First-principles data

compound, system, theory, remark, result
non-crystalline In–Ga–Zn oxide with [In]:[Ga]:[Zn] = 2:1:3, "O atom (bonded to 1 In, 1 Ga and 1 Zn at 1.83 to 2.14 Å), defect-free, quenched sample 4", HSE06 on r²SCAN geometries, "such values missed their lab check; a learned potential made the glass; the sign means little, as η is near 1", ¹⁷O quadrupole coupling C_Q (eQV_zz/h) 4.15 MHz
non-crystalline In–Ga–Zn oxide with [In]:[Ga]:[Zn] = 2:3:1, "O atom (bonded to 2 In and 2 Ga at 1.88 to 2.39 Å), defect-free, quenched sample 8", HSE06 on r²SCAN geometries, such values missed their lab check; a learned potential made the glass, ¹⁷O quadrupole coupling C_Q (eQV_zz/h) 2.97 MHz
amorphous In-Ga-Zn oxide (In:Ga:Zn = 2:1:2), "O atom (bonded to 1 In and 2 Ga; 3.32 Å from the defect) at an O vacancy (charge +2; the missing O was bonded to 2 In, 1 Ga and 1 Zn; nearest metals Ga at 1.6 Å, Zn at 1.9 Å, In at 2.5 Å, In at 2.7 Å and In at 3.3 Å)", HSE06 on r²SCAN geometries, such values missed their lab check; a learned potential made the glass; includes a lasting rearrangement of the glass, ¹⁷O quadrupole coupling C_Q (eQV_zz/h) 5.76 MHz
amorphous Ga-Zn oxide (Ga:Zn = 1:5), "O atom (bonded to 1 Ga and 3 Zn; 2.71 Å from the defect) at an O vacancy holding one H (charge +1; as H on metal; the missing O was bonded to 1 Ga and 2 Zn; nearest metals Zn at 1.7 Å, Zn at 1.9 Å, Ga at 2.4 Å, Zn at 2.8 Å and Zn at 2.8 Å)", HSE06 on r²SCAN geometries, such values missed their lab check; a learned potential made the glass, ¹⁷O quadrupole coupling C_Q (eQV_zz/h) -3.08 MHz
amorphous Ga-Zn-O with Ga:Zn = 2:1, "O atom (bonded to 3 Ga at 1.85 to 1.92 Å), defect-free, quenched sample 7", r²SCAN, such values missed their lab check; a learned potential made the glass, ¹⁷O quadrupole coupling C_Q (eQV_zz/h) 6.59 MHz; EFG tensor asymmetry 0.26
amorphous In-Ga-O with In:Ga = 1:5, "O atom (bonded to 1 In and 2 Ga at 1.82 to 2.05 Å), defect-free, quenched sample 5", r²SCAN, "such values missed their lab check; a learned potential made the glass; the sign means little, as η is near 1", ¹⁷O quadrupole coupling C_Q (eQV_zz/h) 4.79 MHz; EFG tensor asymmetry 1
non-crystalline In–Ga–Zn oxide with [In]:[Ga]:[Zn] = 1:3:6, "O atom (bonded to 1 In and 3 Zn; 2.94 Å from the defect) at an O vacancy with one H 4.2 Å away (charge -1; as H on metal; the missing O was bonded to 1 Ga and 3 Zn; the metals nearest to the vacant site are Zn at 1.4 Å, Zn at 1.4 Å, Zn at 1.6 Å, Zn at 3.4 Å and Zn at 3.4 Å)", r²SCAN, "such values missed their lab check; a learned potential made the glass; metals trap two of the electrons, and in HSE06 such forms are almost never as stable as charge +1", ¹⁷O quadrupole coupling C_Q (eQV_zz/h) -1.76 MHz; EFG tensor asymmetry 0.79
non-crystalline In–Ga–Zn oxide with [In]:[Ga]:[Zn] = 3:2:1, "O atom (bonded to 2 In and 1 Ga; to 3 In and 1 Ga without the defect; 3.14 Å from the defect) at an O vacancy holding one H (charge -1; as H on metal; the missing O was bonded to 4 In; nearest metals In at 1.9 Å, In at 2.1 Å, In at 2.4 Å, In at 2.9 Å and Ga at 3.5 Å)", r²SCAN, "such values missed their lab check; a learned potential made the glass; it may ionize in a larger cell; metals trap two of the electrons, and in HSE06 such forms are almost never as stable as charge +1", ¹⁷O quadrupole coupling C_Q (eQV_zz/h) 4.64 MHz; EFG tensor asymmetry 0.52
amorphous In-Ga-O with In:Ga = 3:1, "O atom (bonded to 3 In; to 4 In without the defect; 2.72 Å from the defect) at interstitial H (charge -1; as a hydroxyl; nearest metals Ga at 2.4 Å, In at 2.4 Å, In at 2.5 Å, In at 2.7 Å and In at 3.5 Å)", HSE06 on r²SCAN geometries, "such values missed their lab check; a learned potential made the glass; metals trap two of the electrons, and in HSE06 such forms are almost never as stable as charge +1; includes a lasting rearrangement of the glass", ¹⁷O quadrupole coupling C_Q (eQV_zz/h) 6.05 MHz
amorphous In-Ga oxide (In:Ga = 1:2), "O atom (bonded to 1 In and 3 Ga; 3.80 Å from the defect) at an O vacancy holding two H (charge 0; as two H on metals; the missing O was bonded to 2 Ga; nearest metals Ga at 1.7 Å, Ga at 1.9 Å, Ga at 2.6 Å, In at 3.4 Å and In at 3.5 Å)", HSE06 on r²SCAN geometries, such values missed their lab check; a learned potential made the glass; includes a lasting rearrangement of the glass, ¹⁷O quadrupole coupling C_Q (eQV_zz/h) -1.90 MHz
amorphous Ga-Zn-O with Ga:Zn = 1:2, "O atom (bonded to 2 Ga and 1 Zn; 2.82 Å from the defect) at an O vacancy (charge 0; the missing O was bonded to 1 Ga and 3 Zn; nearest metals Ga at 1.4 Å, Zn at 1.6 Å, Zn at 2.2 Å, Zn at 2.3 Å and Zn at 3.2 Å)", r²SCAN, such values missed their lab check; a learned potential made the glass, ¹⁷O quadrupole coupling C_Q (eQV_zz/h) 4.60 MHz; EFG tensor asymmetry 0.55
amorphous In-Ga-Zn oxide (In:Ga:Zn = 4:1:1), "O atom (bonded to 3 In and 1 Zn at 2.10 to 2.23 Å), defect-free, quenched sample 5", HSE06 on r²SCAN geometries, such values missed their lab check; a learned potential made the glass, ¹⁷O quadrupole coupling C_Q (eQV_zz/h) -2.85 MHz
non-crystalline In–Ga–Zn oxide with [In]:[Ga]:[Zn] = 1:4:1, "O atom (bonded to 2 Ga and 1 Zn; 3.08 Å from the defect) at an O vacancy (charge +2; the missing O was bonded to 1 In and 2 Ga; nearest metals Ga at 2.6 Å, In at 2.6 Å, Ga at 2.8 Å, Ga at 3.0 Å and Ga at 3.2 Å)", r²SCAN, such values missed their lab check; a learned potential made the glass, ¹⁷O quadrupole coupling C_Q (eQV_zz/h) 4.61 MHz; EFG tensor asymmetry 0.41
amorphous In-Ga-O with In:Ga = 2:1, "O atom (bonded to 3 In and 1 Ga at 1.88 to 2.28 Å), defect-free, quenched sample 4", r²SCAN, such values missed their lab check; a learned potential made the glass, ¹⁷O quadrupole coupling C_Q (eQV_zz/h) -2.75 MHz; EFG tensor asymmetry 0.19
non-crystalline In–Ga–Zn oxide with [In]:[Ga]:[Zn] = 10:1:1, "O atom (bonded to 3 In and 1 Zn; 3.50 Å from the defect) at interstitial H (charge -1; as a hydroxyl; nearest metals In at 2.6 Å, In at 2.6 Å, In at 2.8 Å, In at 2.9 Å and Zn at 2.9 Å)", HSE06 on r²SCAN geometries, "such values missed their lab check; a learned potential made the glass; metals trap two of the electrons, and in HSE06 such forms are almost never as stable as charge +1; includes a lasting rearrangement of the glass", ¹⁷O quadrupole coupling C_Q (eQV_zz/h) 4.28 MHz
non-crystalline In–Ga–Zn oxide with [In]:[Ga]:[Zn] = 5:1:6, "O atom (bonded to 2 In, 1 Ga and 1 Zn; to 1 In, 1 Ga and 1 Zn without the defect; 3.62 Å from the defect) at interstitial H (charge -1; as a hydroxyl; nearest metals In at 2.6 Å, In at 2.6 Å, In at 2.6 Å, Ga at 2.7 Å and Zn at 2.9 Å)", r²SCAN, "such values missed their lab check; a learned potential made the glass; it may ionize in a larger cell; metals trap two of the electrons, and in HSE06 such forms are almost never as stable as charge +1; includes a lasting rearrangement of the glass", ¹⁷O quadrupole coupling C_Q (eQV_zz/h) 1.42 MHz; EFG tensor asymmetry 0.56
non-crystalline In–Ga–Zn oxide with [In]:[Ga]:[Zn] = 3:1:1, "O atom (bonded to 3 In and 1 Zn; 3.63 Å from the defect) at an O vacancy holding one H (charge -1; as H on metal; the missing O was bonded to 2 In and 2 Zn; nearest metals Zn at 1.8 Å, Zn at 1.9 Å, In at 2.1 Å, In at 2.6 Å and Zn at 3.7 Å)", r²SCAN, "such values missed their lab check; a learned potential made the glass; it may ionize in a larger cell; metals trap two of the electrons, and in HSE06 such forms are almost never as stable as charge +1", ¹⁷O quadrupole coupling C_Q (eQV_zz/h) 1.46 MHz; EFG tensor asymmetry 0.54
non-crystalline In–Ga–Zn oxide with [In]:[Ga]:[Zn] = 5:1:3, "O atom (bonded to 3 In and 1 Ga at 2.14 to 2.22 Å), defect-free, quenched sample 6", r²SCAN, "such values missed their lab check; a learned potential made the glass; the sign means little, as η is near 1", ¹⁷O quadrupole coupling C_Q (eQV_zz/h) 1.77 MHz; EFG tensor asymmetry 0.97
amorphous In-Ga-Zn oxide (In:Ga:Zn = 1:1:2), "O atom (bonded to 2 In and 2 Zn; 3.15 Å from the defect) at interstitial H (charge -1; as H on metal; nearest metals Ga at 1.7 Å, Zn at 1.8 Å, Zn at 2.3 Å, Ga at 2.4 Å and Ga at 3.5 Å)", LAK on r²SCAN geometries, such values missed their lab check; a learned potential made the glass; usually not the lowest form at this charge, ¹⁷O quadrupole coupling C_Q (eQV_zz/h) -4.25 MHz
amorphous In-Ga-O with In:Ga = 1:1, "O atom (bonded to 3 In and 1 Ga; 3.83 Å from the defect) at interstitial H (charge -1; as a hydroxyl; nearest metals Ga at 2.6 Å, In at 2.7 Å, In at 2.9 Å, In at 2.9 Å and Ga at 2.9 Å)", r²SCAN, "such values missed their lab check; a learned potential made the glass; metals trap two of the electrons, and in HSE06 such forms are almost never as stable as charge +1", ¹⁷O quadrupole coupling C_Q (eQV_zz/h) -1.42 MHz; EFG tensor asymmetry 0.35
amorphous In-Ga-Zn oxide (In:Ga:Zn = 1:2:1), "O atom (bonded to 1 In, 1 Ga and 2 Zn; 3.31 Å from the defect) at interstitial H (charge -1; as H on metal; nearest metals Zn at 1.7 Å, Ga at 1.9 Å, Zn at 2.4 Å, Ga at 2.5 Å and In at 3.4 Å)", LAK on r²SCAN geometries, such values missed their lab check; a learned potential made the glass; usually not the lowest form at this charge, ¹⁷O quadrupole coupling C_Q (eQV_zz/h) -4.13 MHz
amorphous In-Zn-O with In:Zn = 5:1, "O atom (bonded to 4 In; 3.10 Å from the defect) at interstitial H (charge +1; as a hydroxyl; nearest metals In at 2.7 Å, Zn at 2.7 Å, In at 2.8 Å, In at 2.9 Å and In at 3.2 Å)", HSE06 on r²SCAN geometries, such values missed their lab check; a learned potential made the glass; includes a lasting rearrangement of the glass, ¹⁷O quadrupole coupling C_Q (eQV_zz/h) -1.47 MHz
amorphous In-Zn-O with In:Zn = 1:3, "O atom (bonded to 2 In and 2 Zn; 2.73 Å from the defect) at interstitial H (charge +1; as a hydroxyl; nearest metals Zn at 2.4 Å, Zn at 2.5 Å, In at 2.6 Å, In at 2.7 Å and In at 2.7 Å)", LAK on r²SCAN geometries, such values missed their lab check; a learned potential made the glass, ¹⁷O quadrupole coupling C_Q (eQV_zz/h) 1.77 MHz
amorphous Ga-Zn-O with Ga:Zn = 1:1, "O atom (bonded to 1 Ga and 2 Zn at 1.79 to 1.99 Å), defect-free, quenched sample 3", HSE06 on r²SCAN geometries, such values missed their lab check; a learned potential made the glass, ¹⁷O quadrupole coupling C_Q (eQV_zz/h) 3.84 MHz
amorphous Ga-Zn-O with Ga:Zn = 5:1, "O atom (bonded to 2 Ga and 1 Zn; 3.23 Å from the defect) at interstitial H (charge -1; as H on metal; nearest metals Ga at 1.5 Å, Ga at 2.7 Å, Ga at 2.8 Å, Ga at 3.2 Å and Zn at 3.4 Å)", HSE06 on r²SCAN geometries, such values missed their lab check; a learned potential made the glass; usually not the lowest form at this charge, ¹⁷O quadrupole coupling C_Q (eQV_zz/h) 6.02 MHz
Ga2O3 (amorphous), "O atom (bonded to 3 Ga; 3.87 Å from the defect) at interstitial H (charge -1; as a hydroxyl; nearest metals Ga at 2.4 Å, Ga at 2.5 Å, Ga at 2.6 Å, Ga at 2.6 Å and Ga at 2.9 Å)", LAK on r²SCAN geometries, such values missed their lab check; a learned potential made the glass; metals trap two of the electrons; includes a lasting rearrangement of the glass, ¹⁷O quadrupole coupling C_Q (eQV_zz/h) 4.97 MHz
amorphous In-Zn oxide (In:Zn = 1:5), "O atom (bonded to 3 In and 1 Zn; 3.88 Å from the defect) at interstitial H (charge -1; as a hydroxyl; nearest metals Zn at 2.5 Å, Zn at 2.5 Å, Zn at 2.6 Å, Zn at 2.7 Å and In at 2.9 Å)", HSE06 on r²SCAN geometries, "such values missed their lab check; a learned potential made the glass; it may ionize in a larger cell; metals trap two of the electrons, and in HSE06 such forms are almost never as stable as charge +1; includes a lasting rearrangement of the glass; the sign means little, as η is near 1", ¹⁷O quadrupole coupling C_Q (eQV_zz/h) 2.73 MHz
non-crystalline In–Ga–Zn oxide with [In]:[Ga]:[Zn] = 1:1:4, "O atom (bonded to 1 Ga and 3 Zn at 1.85 to 2.19 Å), defect-free, quenched sample 5", HSE06 on r²SCAN geometries, such values missed their lab check; a learned potential made the glass, ¹⁷O quadrupole coupling C_Q (eQV_zz/h) -3.05 MHz
amorphous In-Zn oxide (In:Zn = 1:2), "O atom (bonded to 2 In and 2 Zn; 3.24 Å from the defect) at an O vacancy holding two H (charge 0; as two H on metals; the missing O was bonded to 2 In and 2 Zn; nearest metals Zn at 1.9 Å, In at 2.4 Å, Zn at 2.6 Å, In at 2.8 Å and Zn at 3.0 Å)", HSE06 on r²SCAN geometries, such values missed their lab check; a learned potential made the glass, ¹⁷O quadrupole coupling C_Q (eQV_zz/h) 1.99 MHz
amorphous In-Zn-O with In:Zn = 2:1, "O atom (bonded to 2 In and 1 Zn at 1.88 to 2.07 Å), defect-free, quenched sample 4", r²SCAN, such values missed their lab check; a learned potential made the glass, ¹⁷O quadrupole coupling C_Q (eQV_zz/h) 5.22 MHz; EFG tensor asymmetry 0.13
non-crystalline In–Ga–Zn oxide with [In]:[Ga]:[Zn] = 4:2:3, "O atom (bonded to 2 In and 2 Zn; 3.15 Å from the defect) at an O vacancy holding one H (charge -1; as H on metal; the missing O was bonded to 3 In and 1 Zn; nearest metals In at 2.0 Å, In at 2.0 Å, Zn at 2.3 Å, In at 2.7 Å and Zn at 3.2 Å)", r²SCAN, "such values missed their lab check; a learned potential made the glass; it may ionize in a larger cell; metals trap two of the electrons, and in HSE06 such forms are almost never as stable as charge +1", ¹⁷O quadrupole coupling C_Q (eQV_zz/h) 2.24 MHz; EFG tensor asymmetry 0.54
non-crystalline In–Ga–Zn oxide with [In]:[Ga]:[Zn] = 3:1:2, "O atom (bonded to 3 In and 1 Zn; 3.64 Å from the defect) at an O vacancy (charge +2; the missing O was bonded to 1 In, 1 Ga and 1 Zn; nearest metals Zn at 1.8 Å, Ga at 2.0 Å, In at 2.6 Å, In at 3.3 Å and In at 3.4 Å)", r²SCAN, such values missed their lab check; a learned potential made the glass; the structure isn't a minimum in HSE06, ¹⁷O quadrupole coupling C_Q (eQV_zz/h) 1.72 MHz; EFG tensor asymmetry 0.63